Simulation summary

crystal  system  theory  remark  energy relative to AbC AccA stacking [meV per unit cell]  interlayer spacing between the facing atomic planes [Å]  electrostatic potential step (vacuum above minus below) [mV]
bilayer of GaSe-type GaInS2 (S-In-Ga-S from the bottom) on HfSe2 midway between AbC AccA and AbC BaaB stacking  stacking order: bottom → top, anions: uppercase, in-plane lattices: strained to match  r2SCAN+rVV10  not checked against measurements  19.41  3.235  366.8